Calculated properties

Task: estimate the HSE06 hybrid DFT result for the Nb_Zn defect in MgZn3Se4 [P-43m] (atomically ordered alloy, each species in equilibrium with its pure elemental phase) (remark: a hybrid suits this metal reservoir poorly; not checked against measurements).
Answer: energy of defect formation with the Fermi level at the gap centre 1.42 eV, most stable charge state with the Fermi level at midgap 1 e, charge-state +3 formation energy (EF at the VB maximum) -0.60 eV, charge-state +2 formation energy (EF at the VB maximum) -0.53 eV, charge-state +1 formation energy (EF at the VB maximum) 0.10 eV and charge-state 0 formation energy (EF at the VB maximum) 2.41 eV

Task: estimate the transition-state theory with Eckart tunneling on ωB97M-V//ωB97X-D3(BJ) result for the gas-phase formation of RuCl3I and AlClI2 from RuCl4 and AlI3 via ligand exchange (remark: not checked against measurements; in ωB97M-V at 300 °C it's limited by collisions, so only an upper bound; a ground state's spin is unsure; overstated, as the saddle lies below the reactants).
Answer: log₁₀ of the rate coefficient in cm³ molecule⁻¹ s⁻¹ at 100 °C in the high-pressure limit -9.7, log₁₀ of the rate coefficient in cm³ molecule⁻¹ s⁻¹ at 200 °C in the high-pressure limit -9.7, log₁₀ of the rate coefficient in cm³ molecule⁻¹ s⁻¹ at 300 °C in the high-pressure limit -9.7 and log₁₀ of the rate coefficient in cm³ molecule⁻¹ s⁻¹ at 400 °C in the high-pressure limit -9.7

Task: estimate the rev-vdW-DF2 result for IrH(CO)4* on O-precovered Ir(111), 7.8 O nm⁻² (slab area 1.03 × 10⁻¹⁴ cm² per cell) (remark: the layer rearranges into a higher form than its reference, and a lower one may exist; an adsorbed state may be short-lived).
Answer: net QTAIM charge on the adsorbate -0.01 e, work function shift upon adsorption -0.45 eV and upper end of the adsorbate's harmonic vibrational spectrum 2081 1/cm

Task: estimate the rev-vdW-DF2 result for the band of the rock of CH3 bonded to N (mixed with the antisymmetric N-C stretch of CH3 bonded to N; the 3rd highest in wavenumber of 3 such; 2 modes per cell) at the reacting site after the step Zr-O-H* + Hf(NMe2)4 → Zr-O-Hf(NMe2)3* + HNMe2 (earlier: ZrCl4 binds at O-H and loses Cl as HCl, then H2O replaces the grafted group's Cl with OH, releasing HCl (three times)) on α-cristobalite SiO2(101) slab bearing 4.9 single silanols (≡Si-OH) per square nanometer of surface (computational cell 1.6 nm² in area) (remark: not checked against measurements; the product may have lower forms).
Answer: absolute IR intensity A per cell (E-field perpendicular to the surface) 5.7 km/mol

Q: What does PBE0-D3(BJ)//ωB97X-D3(BJ) give for an intermediate minimum on the potential energy surface for the gas-phase ligand exchange TiH3I + BH3 → TiH4 + BH2I (S = 0, new bonds formed and old bonds not yet broken) (remark: not checked against measurements)?
A: The enthalpy minus the summed enthalpies of the isolated reactants, all at 298 K is -116.4 kJ mol⁻¹.

Q: What does PBEsol ΔSCF on r2SCAN+rVV10 geometries give for a C atom (bonded to 3 H and C) of intact adsorbed EtSH on fluorinated monoclinic HfO2(001), with 7.6 bridging F per nm² (coverage 0.95 per nm²) (remark: its lab check passed, but had no case like this; one of several forms of this termination; the surface is metastable, as it has a lower form)?
A: The binding energy Eb of the carbon 1s level with respect to the vacuum level of the surface without adsorbates (calibrated to one measured line) is 290.67 eV.

Task: estimate the HSE06//r2SCAN+rVV10 result for a single Nb adatom on clean MgO(100) (remark: the same calculation in r2SCAN+rVV10 missed its lab check on barriers).
Answer: adatom migration barrier for hopping in the most favourable direction 0.574 eV

Q: What does CCSD(T)//ωB97X-D3(BJ) give for the polar dissociation of an isolated MoO2Cl2(OH2) molecule to MoOCl2(OH2)⁺ and O⁻ by electron impact (remark: not checked against measurements; some of this molecule's thresholds have a large triples correction)?
A: The reaction threshold energy from thermochemistry at 0 K is 12.39 eV.

Task: estimate the RPBE result for B interface diffusion at the W(110) ∥ TiN(111) CSL interface (N termination) (14:13 coincidence cell, rotation angle 0.8°, TiN strained by 0.8% and -2.2%) (remark: the same calculation in r2SCAN missed its lab check; an idealized interface).
Answer: activation enthalpy of diffusion in the [-111] direction, including any defect formation enthalpy 2.66 eV, activation enthalpy of diffusion in the [1-12] direction, including any defect formation enthalpy 2.66 eV, activation energy in the easiest direction minus the bulk value 1.10 eV and lowest grain-boundary diffusion activation energy relative to bulk, including the segregation energy -0.74 eV

Q: What does r2SCAN+rVV10 give for initially bare Ag(111), after adsorbing 6.9 F per nm² (0.86 nm² cell)?
A: The mean Bader charge before modification of surface Ag bonded to 1 F of the added atoms is -0.02 e, the mean QTAIM (Bader) atomic charge of surface Ag in the modified surface, 1 added F attached is 0.26 e, the average initial length of the Ag–Ag back bonds left unbroken by the modification, for surface Ag atoms that bond to 1 added F is 2.881 angstrom and the mean interatomic distance along intact Ag–Ag back bonds in the modified surface, for surface Ag binding 1 added F is 2.859 angstrom.

Task: estimate the CCSD(T) with measured sublimation enthalpies result for the reaction W(CO)6(g) + 9/2 N2H4(g) → W(s) + 6 HCN(g) + 3/2 N2(g) + 6 H2O(g).
Answer: enthalpy of reaction at 298 K -1.75 eV

Task: estimate the r2SCAN+rVV10//rev-vdW-DF2 result for the reaction CF3C(O)O* → CF3CO* + O* on Rh(100) (remark: the same calculation in rev-vdW-DF2 missed its lab check).
Answer: reaction barrier measured from the adsorbed reactant 0.71 eV